Calculated properties

With DFT (r2SCAN), we obtain for BaEuHfO6Ti (F-43m, #216) (-3% (001) biaxial strain) a maximum site-projected spin moment of 6.510 μ_B. Calculations on ordered InP0.25As0.75 (Pmm2, #25) (+2.4% (001) biaxial strain) with DFT-PBEsol yield a mean atomic volume of 28 Å³/atom. Calculations on 3R-MoSe2 (ε_biax = -3% in the (0001) plane, all other strains zero) with DFT (LDA) yield a lowest zone-center optical phonon frequency (negative if imaginary) of 176.0 1/cm. With DFT-PBEsol, we obtain for MnMoN2 (P-6m2, #187) (+2% (11-20) biaxial strain) a lattice strain perpendicular to the (11-20) planes of -1.062 %. With revPBE, we obtain for ordered Hf0.5Zr0.5N (P4/mmm, #123) (+3% (100) biaxial strain) a theoretical band gap of 0.0 eV. With GFN1-xTB (tight binding), we obtain for ordered Zr0.25Ti0.75O2 (P-4m2, #115) (uniaxial [001] strain of +3%, laterally clamped) a theoretical minimum direct band gap of 1.701 eV. With r²SCAN+SOC, we obtain for CLi4O6Sn (C2, #5) (at p = 16 GPa) a mean atomic volume of 9 Å³/atom. With MACE-MPA-0 (machine-learned potential), we obtain for Ba2RuSnO6 (P4/mmm) a single-crystal elastic constant C44 of 78.02 GPa. Calculations on AuBiF4 (Cmmm, #65) with PET-MAD-S 1.6+D3(BJ) (machine-learned potential) yield a mean atomic volume of 19 Å³/atom. Calculations on InGaSbAs (R3m) with MACE-MPA-0 (machine-learned potential) yield a ΔE_f of -0.1 eV/atom. Calculations on ordered AlP0.75Sb0.25 (R3m, #160) (+1% uniaxial deformation along [0001]) with DFT-PBE yield a mean atomic volume of 23 Å³/atom. Calculations on ordered Hf0.25Zr0.25Ti0.5O2 (C222, #21) with PBE+U yield a theoretical minimum direct band gap of 2.320 eV.